First-principles data

MACE-MPA-0+D3(BJ) (machine-learned potential) run on YAgPd6O8 [Pm-3], neutral O interstitial, 32-atom cell, from the pure elements finished: formation enthalpy = 1.9 eV
HSE run on Cd3S2Te(010) slab [Fdd2], film 12.8 angstroms in thickness finished: E_surf = 0.3 J/m^2
r²SCAN run on ordered Ag2S0.5Se0.5 [P4mm] finished: unit-cell edge length a = 5.832 angstrom, c = 4.153 angstrom
HSE run on magnesium zinc oxide (Mg5ZnO6) [R32], nitrogen at the oxygen position (site 1 of 3), 1/24 substitution finished: theoretical E_gap (HOMO-LUMO) = 2.429 eV, net spin magnetic moment per cell = 1 Bohr magnetons, largest single-site spin moment (m_max) = 0.529 Bohr magnetons
HSE run on Pt-Cu compound PtCu [Pmc21], (110) facet, film 7.9 angstroms in thickness finished: theoretical electronic band gap = 0.0 eV
HSE run on MgCuZn2Se4 [I-42m], (100) surface, 5.6 Å film finished: density of states within about 0.2 eV of the Fermi energy = 0.343 states/eV per atom
HSE run on La-Ir-Sn compound LaIrSn [P-62m], (10-10) facet, film 6.4 angstroms in thickness finished: theoretical electronic band gap = 0.0 eV
HISS run on BaHfS3 [R-3c] finished: theoretical largest gap near EF = 2.394 eV, theoretical E_gap (HOMO-LUMO) = 2.394 eV